formula	symmetry	system	functional	result	experimental value
K2NaCoCl6	C2/m	-	r2SCAN+rVV10	ρ 2.65 g/cm³; decomposition energy (negative if stable) 23 meV per atom; atomisation energy per atom 3.30 eV/atom	-
Pb4O(SO4)3	#82	-	GGA-PBE	ρ 6.33 g/cm³; decomposition energy (negative if stable) 77 meV per atom; atomisation energy per atom 4.42 eV/atom	-
K3Eu2TaO6	C2/m	-	r²SCAN	ρ 6.00 g/cm³; atomisation energy per atom 5.28 eV/atom	-
Ca2MnVO6	#14	-	r2SCAN+U	ρ 4.34 g/cm³; DOS at the Fermi level 0.06 per eV per atom	-
LiSiO	P-3m1	-	r2SCAN+rVV10	ρ 2.23 g/cm³; decomposition energy (negative if stable) 264 meV per atom; atomisation energy per atom 4.77 eV/atom; DOS at the Fermi level 0.10 per eV per atom	-
FeAlNbO6	#1	-	r2SCAN+U	ρ 4.56 g/cm³; decomposition energy (negative if stable) 220 meV per atom	-
CaIr2In	#51	-	r²SCAN	ρ 10.88 g/cm³; decomposition energy (negative if stable) 164 meV per atom; atomisation energy per atom 5.01 eV/atom; DOS at the Fermi level 0.82 per eV per atom	-
Li2FeO3	#70	-	r2SCAN+U	ρ 3.80 g/cm³; decomposition energy (negative if stable) 5 meV per atom	-
BaLaTe2	#166	-	GGA-PBE	ρ 5.77 g/cm³; decomposition energy (negative if stable) 31 meV per atom; atomisation energy per atom 4.41 eV/atom; DOS at the Fermi level 0.56 per eV per atom	-
Ge5Sb2Te5	#8	-	optB86b-vdW	ρ 6.14 g/cm³	-
Cs3NiO2(O2)2	#2	-	r2SCAN+U	ρ 4.02 g/cm³; decomposition energy (negative if stable) 14 meV per atom	-
Co5Pt11Sn2	#65	-	GGA-PBE	ρ 16.48 g/cm³; decomposition energy (negative if stable) 61 meV per atom; atomisation energy per atom 5.28 eV/atom; DOS at the Fermi level 0.95 per eV per atom	-
MgMnNiGa	#216	-	r²SCAN	ρ 6.10 g/cm³; atomisation energy per atom 3.27 eV/atom; DOS at the Fermi level 0.48 per eV per atom	-
RaAg2GeS4	#121	-	r²SCAN	ρ 5.45 g/cm³; decomposition energy (negative if stable) -28 meV per atom; atomisation energy per atom 3.77 eV/atom	-
Ni3Fe2GeO8	R3m	-	r2SCAN+U	ρ 5.67 g/cm³; decomposition energy (negative if stable) 16 meV per atom	-
ZrW2	P63/mmc	no spin	r²SCAN	ρ 13.70 g/cm³; atomisation energy per atom 7.31 eV/atom; DOS at the Fermi level 0.403 per eV per atom	ZrW2 (Cu2Mg type, Fd-3m): density = 14.31 g/cm³
SrBiF6	#21	-	r²SCAN	ρ 5.69 g/cm³; atomisation energy per atom 4.16 eV/atom	-
Na2Fe3O8	#12	-	r²SCAN	ρ 3.93 g/cm³; decomposition energy (negative if stable) 16 meV per atom; atomisation energy per atom 4.45 eV/atom	-
K2PdRhF6	#83	-	r²SCAN	ρ 4.41 g/cm³; decomposition energy (negative if stable) 105 meV per atom; atomisation energy per atom 3.76 eV/atom; DOS at the Fermi level 0.16 per eV per atom	-
NaZnGe	P63/mmc	-	GGA-PBE	ρ 4.42 g/cm³; decomposition energy (negative if stable) 71 meV per atom; atomisation energy per atom 2.02 eV/atom; DOS at the Fermi level 0.36 per eV per atom	-
MnHfO2F2	#109	-	r2SCAN+U	ρ 6.47 g/cm³; decomposition energy (negative if stable) 50 meV per atom	-
CrBO3	C2/c	-	GGA-PBE	ρ 4.51 g/cm³; decomposition energy (negative if stable) 48 meV per atom; atomisation energy per atom 6.07 eV/atom	-
KRa2IO6	R-3	-	r²SCAN	ρ 7.06 g/cm³; decomposition energy (negative if stable) -61 meV per atom; atomisation energy per atom 4.10 eV/atom	-
NiSnO2(OH)2	#43	-	r2SCAN+U	ρ 5.73 g/cm³; decomposition energy (negative if stable) -27 meV per atom	-